First-principles data

* gas-phase dissociative ionization e⁻ + Al(acac)2 → Al(acac) + acac⁺ (rearranged) + 2 e⁻, acac: acetylacetonato: B2GP-PLYP-D3(BJ)//ωB97X-D3(BJ) (remark: not checked against measurements) thermodynamic threshold energy at 0 K 13.12 eV
* Mo self-adatom on Mo(110) with 25 at.% Ga in the outermost layer: r²SCAN+rVV10 (remark: this method missed its lab check on metal adatoms; the added element's arrangement is assumed) adsorption energy referenced to the isolated gas-phase atom (negative if bound) -4.425 eV
* gas-phase DI channel e⁻ + AsOF2 → 2e⁻ + AsF2⁺ + O: CCSD(T)//ωB97X-D3(BJ) (remark: not checked against measurements) thermodynamic threshold energy at 0 K 12.42 eV
* hydroxylated monoclinic HfO2(-111), with 2.3 terminal OH and 2.3 bridging OH per nm², I atom (in HfI3; bonded to Hf) of reacted HfI4 (split into HfI3 (on Hf and O) and I (on Hf)), coverage 0.76 per nm²: r²SCAN ΔSCF on r²SCAN+rVV10 geometries (remark: its lab check passed, but had no case like this; other products may be lower) I 3d5/2 core-electron binding energy (CEBE) from the adsorbate-free substrate's vacuum level on a scale anchored to one measured line 624.24 eV
* amorphous InGaZnO4 film surface with an areal OH density of 6.9/nm², reaction O-H* + MoO2Cl2 → O-MoOCl2(OH)*, 1.16 nm² supercell, gas pressure 10 Pa: transition-state theory on ωB97M-V//r²SCAN+rVV10 (remark: r2SCAN+rVV10 missed its lab check on sticking probabilities; a lower path may exist; one patch of a glass that a learned potential made; the adsorbed molecule has a nearly broken bond; the slab has a lower form; with estimated vibrations) log10[k(250 °C)/s⁻¹] for the adsorbed precursor state reacting 5.1
* dissociation of adsorbed C2H4 into 2 adsorbed CH2 on Si-terminated TiSi(210) (b < c < a setting): r²SCAN+rVV10//rev-vdW-DF2 (remark: the same calculation in rev-vdW-DF2 missed its lab check) E_a from the adsorbed reactant 1.20 eV, apparent activation energy relative to the gas-phase reactant 0.35 eV
* otherwise H-covered 4H-SiC(000-1) with bilayer steps, band of the antisymmetric Si-H stretch of SiH3 bonded to Si (one mode per cell) at the reacting site after the step SiH4(g) → SiH3* + H* (at an atom of a step's edge and the lower terrace's nearest (bare Si and bare C); with very narrow terraces), 2.6 nm² cell: r²SCAN+rVV10 (remark: the product may have lower forms) mean bond length ⟨r⟩ of the stretching bonds 1.487 Å, axial component of the bond's Cartesian interatomic force constant 16.4 eV/Å²
* RuO4 on bare NiSi(010), Miller indices referred to the Pnma cell with b as the short axis, 0.89 intact molecules per nm²: rev-vdW-DF2 (remark: may include a relaxation of the slab itself; partly dissociated, with a bond stretched by over 18%; the thin slab distorts; the surface is metastable, as it has a lower form; at best metastable, as a reacted form is lower in r2SCAN+rVV10) shortest O-Si bond length between adsorbate and surface 1.62 Å
* gaseous CoCl2(NH2), name: amidodichlorocobalt: B2GP-PLYP-D3(BJ)//ωB97X-D3(BJ) (remark: not checked against measurements; an electronic state is unsure) IP_vert 9.76 eV, adiabatic ionization energy 9.46 eV, electron affinity at the fixed neutral geometry 3.52 eV, adiabatic electron affinity 3.82 eV
* the fcc Ir(111) / 4 atomic planes of bcc Ta(110) / fcc Ir(111) junction, listed from the bottom up, matched at 6:5:6 surface cells, strained by up to 0.9%, each crystal's close-packed rows turned from the last one's by 19° then 19°, the two leads twinned: PBEsol (remark: the same calculation in r2SCAN missed its lab check; an idealized interface) work of adhesion W_ad at the Ta/upper Ir interface 5.79 J m-2
* beta-gallium oxide (C2/m, monoclinic), oxygen-site carbon adjacent to gallium-site silicon (CO–SiGa), charge state -1, O site with 4 Ga neighbours at 1.87–2.07 Å and Ga site with 4 O neighbours at 1.84–1.87 Å: r2SCAN average net Bader charge of 3 oxygen atoms at a distance of 3.5 Å from the defect centre -1.31 e
* MoI adsorbed on Si-terminated Mo5Si3(110): rev-vdW-DF2 (remark: this method missed its lab check) E_form (ref. Mo(s), HI(g), H2(g)) -0.97 eV
* bare Si(100), with buckled dimers (p(2×2)), surface Si atom (bonded to 3 Si, and to Cl of the adsorbate; 0.4 Å below the adsorbate-free surface's top heavy atom; one of 2 alike) beside intact adsorbed AlCl3, coverage 0.85 per nm²: PBEsol ΔSCF on r²SCAN+rVV10 geometries (remark: its lab check passed, but had no case like this) Si 2p3/2 core-electron binding energy (CEBE) from the adsorbate-free substrate's vacuum level on a scale anchored to one measured line 105.12 eV, Si 2p3/2 chemical shift referenced to the substrate's own Si 2p3/2 line 0.78 eV
* gas-phase dissociative electron attachment e⁻ + ZnMe(NEtMe) → ZnMe⁻ + NEtMe: r²SCAN-D4//ωB97X-D3(BJ) (remark: not checked against measurements) thermodynamic threshold energy at 0 K 2.08 eV
* rhodium (Fm-3m, cubic), freestanding (100) thin film (t = 0.76 nm), 4-atomic-layer slab, ordered F adsorption on the top side at a coverage of 6.9 × 10¹⁴ atoms/cm²: PBEsol on rescaled r²SCAN geometries (remark: not checked against measurements) surface binding energy per adsorbed F atom with respect to ½ F2 (negative if favourable, not ZPE-corrected) -2.88 eV
* alpha-alumina (R-3c, rhombohedral), oxygen-site carbon adjacent to oxygen-site nitrogen (CO–NO), charge 0, spin 1/2, about C1 symmetry, nucleus: Al with 5 O at 1.87 to 2.00 Å and 1 C at 2.04 Å, 2.04 Å from the atom with the most spin: r²SCAN on HSE06 geometries ²⁷Al nuclear quadrupole coupling constant (NQCC) -6.66 MHz, Voronoi spin population of the atom 0.026 electrons
* ferroelectric lithium niobate, lithium-site aluminum (AlLi), atoms exchanged with reservoirs of the pure elements: rev-vdW-DF2 with HSE06 band edges (remark: not checked against measurements) formation energy with the Fermi level at midgap -3.15 eV, defect charge state q (E_F at midgap) 2 e
* the Σ9 (221)[1-10] symmetric tilt grain boundary in CsCl-type IrAl: r2SCAN shortest Al–Al interatomic distance 2.81 Å, nearest-neighbor Al-Ir distance (shortest) 2.40 Å, shortest Ir–Ir interatomic distance 2.69 Å
* a free-standing (010) film of 6 cation layers cut from antipolar orthorhombic (Pbca) Hf0.5Zr0.5O2, indexed on a 10.0 × 5.2 × 5.1 Å cell, Hf and Zr in alternate planes, at +1.5% biaxial strain, bare: r²SCAN+rVV10 (remark: the same calculation in HSE06 missed its lab check; the k-mesh can miss a band edge) bulk-based ionization potential (IP) of the surface with higher E_vac 8.92 eV, bulk-based ionization potential (IP) of the surface with lower E_vac 8.88 eV
* Hf0.5Zr0.5O2 in the polar orthorhombic phase (space group Pca2_1, No. 29) with uncompensated V_O on 6.25% of O sites, zero pressure, one Hf16Zr16O60 SQS: HSE06 (remark: not checked against measurements) a 5.248 Å, lattice constant b 5.048 Å, cell length c 5.037 Å
* clean Ru(0001) surface, reaction Ru(acac)2(CO)2 → Ru(acac)2(CO)* + CO* (Ru(acac)2(CO)2 = bis(acetylacetonato)dicarbonylruthenium) at a full inhibitor layer of (dimethylamino)trimethylsilane (bound by SiMe3(NMe2) → SiC5H14N* + ½ H2; 1.9 per nm²), less one molecule per cell,, 1.57 nm² periodic slab model: rev-vdW-DF2//r²SCAN+rVV10 (remark: not checked against measurements; from a constrained structure, not a true saddle; the inhibitors move aside, over an unknown barrier) E_TS relative to the separated reactants -2.34 eV, change in transition-state energy due to the inhibitor (inhibited − uninhibited, most favorable site on each) 0.66 eV
* amorphous SiO2 film surface with an areal OH density of 4.1/nm², reaction [C5H13O2Si]* + Ru(dmbd)(CO)3 → [C5H13O2Si]Ru(dmbd)(CO)2* + CO (Ru(dmbd)(CO)3 = tricarbonyl(2,3-dimethylbutadiene)ruthenium) at a full inhibitor layer of trimethoxy(propyl)silane (bound by Si(nPr)(OMe)3 + H* → SiC5H13O2* + CH4O; 2.8 per nm²), less one molecule per cell,, 1.45 nm² supercell, gas pressure 10 Pa: transition-state theory on rev-vdW-DF2//r²SCAN+rVV10 (remark: not checked against measurements; an unconfirmed saddle; one patch of a glass that a learned potential made; the slab has a lower form; with estimated vibrations) E_a(from adsorbed state, 250 °C) in the Arrhenius rate law 2.08 eV, log10[k(250 °C)/s⁻¹] for the adsorbed precursor state reacting -9.0, log10(k_rev/s⁻¹) at 250 °C 11.6, log10 of the reaction probability at 250 °C -20.2
* bare TiN(100), reaction Hthd → thd* + H* (by O-H scission, with the H going to the surface's N; Hthd = 2,2,6,6-tetramethyl-3,5-heptanedione (enol)), 1.78 nm² cell: r²SCAN+rVV10 d(H–N) of the new bond in the product 1.03 Å
* amorphous phase of In-Ga-Zn-O with 1:3:6 cation stoichiometry, Ga atom (bonded to 4 O; 3.69 Å from the defect) at an O vacancy holding one H (charge +1; as H on metal; the missing O was bonded to 1 Ga and 2 Zn; nearest metals Ga at 1.8 Å, Zn at 1.9 Å, Zn at 2.3 Å, Zn at 2.6 Å and Ga at 3.3 Å): r2SCAN (remark: such values missed their lab check; a learned potential made the glass) ⁷¹Ga C_Q -7.4 MHz, asymmetry parameter of the nuclear quadrupole interaction 0.80
* Ni–W pair (neutral atoms, isolated), lowest-energy state found, μ > 0 for W(δ+) polarity: scalar-relativistic r²SCAN μ(R = 0.8 Å) 2.45 D, μ(R = 0.9 Å) 2.48 D, μ(R = 1 Å) 2.34 D, μ(R = 1.1 Å) 2.11 D, μ(R = 1.2 Å) 1.98 D, μ(R = 1.3 Å) 1.90 D
* Y on the Hf sublattice paired with a missing O atom at the 180° ferroelectric domain wall on (100) in polar orthorhombic (Pca2₁) Hf0.5Zr0.5O2, tetragonal pattern: kept, polar layers: in register, cation order: alternating planes along c, defect charge: +1, positions in nonpolar parent cell: (0, 0, 0) and (0.25, -0.25, -0.25), O site coordination: 3, wall area per defect: 51 Å², wall motion path: O stays in its cation tetrahedron: PBEsol on r²SCAN+rVV10 geometries (remark: not checked against measurements; depends on the cell's width) pristine-wall migration barrier for the same area of wall 0.294 eV
* Ga–Ir pair (neutral atoms, isolated), lowest electronic state obtained, classical binary collision, repulsive part of the potential only, energy in the centre-of-mass frame: scalar-relativistic PBE0 (remark: not checked against measurements) elastic momentum-transfer cross section Q_m at 100 eV 4.53 Å², elastic momentum-transfer cross section Q_m at 300 eV 2.93 Å², elastic momentum-transfer cross section Q_m at 1000 eV 1.67 Å², elastic momentum-transfer cross section Q_m at 3000 eV 0.944 Å²
* an isolated pair of neutral Ne and W atoms, lowest electronic state found, spin-unrestricted: scalar-relativistic r²SCAN spin-squared expectation value ⟨S²⟩ at 0.25 Å 2.04, spin-squared expectation value ⟨S²⟩ at 0.3 Å 2.02, spin-squared expectation value ⟨S²⟩ at 0.35 Å 2.00, spin-squared expectation value ⟨S²⟩ at 0.4 Å 2.00, spin-squared expectation value ⟨S²⟩ at 0.45 Å 2.00, spin-squared expectation value ⟨S²⟩ at 0.5 Å 2.01
* ligand exchange [Ca(H2O)9]²⁺ + SO4²⁻ ⇄ [Ca(SO4)(H2O)5]⁰ + 4 H2O in aqueous medium, ligand, in any protonation state: sulfate: ωB97M-V/SMD//B3LYP-D4 with no outer waters (remark: this method missed its lab check; the method's mean absolute error on like measurements is 8.1 log units) log K for binding at 25 °C 11.9, Δ_rG⦵(25 °C) -67.9 kJ mol⁻¹
* gas-phase silylation reaction In(CH3)3 + Si2H6 → In(SiH3)(CH3)2 + SiH3CH3: PW6B95-D3(BJ) on a saddle from the learned potential OrbMol-v2 (remark: not checked against measurements; DFT didn't confirm this saddle) electronic energy change from the separated reactants to the transition structure on the singlet potential energy surface 125.8 kJ mol⁻¹
* amorphous In-Ga-Zn oxide (In:Ga:Zn = 1:3:2), H atom (neighbours Ga at 1.62 Å (which has 3 O); nearest O at 2.58 and 2.60 Å) at an O vacancy holding one H (charge 0; as H on metal; the missing O was bonded to 1 In and 3 Ga; nearest metals Ga at 1.7 Å, In at 2.2 Å, Ga at 2.3 Å, Ga at 2.4 Å and Ga at 3.0 Å): LAK on r²SCAN geometries (remark: a learned potential made the glass; this form is never the stable one in HSE06) local s spin magnetization inside the PAW sphere 0.021 electrons
* N3Nb4 (I4/mmm, tetragonal), vacancy-assisted ruthenium migration, substitutional on the Nb site, paired with V_Nb: r2SCAN Q_B(Ru, TS) from Bader charge analysis 0.26 e, local magnetic moment on Ru in the transition state 0.0 Bohr magnetons, relaxation volume ΔV_rel at the transition state -5.5 Å3, shortest Ru–N separation in the transition-state geometry 2.09 Å